| Compound | Symmetry | Theory | Result |
|---|---|---|---|
| AuCaLaSi3 | Fmmm | DFT (r2SCAN) | nearest-neighbour Si–Si distance 2.35 Å; Au–Si nearest-neighbor distance 2.40 Å; La–Si nearest-neighbor distance 3.19 Å; Ca–Au nearest-neighbor distance 3.24 Å |
| O7Si2SrTi | C2 | DFT (r2SCAN) | Si–O nearest-neighbor distance 1.60 Å; Ti–O nearest-neighbor distance 1.90 Å; Sr–O nearest-neighbor distance 2.37 Å |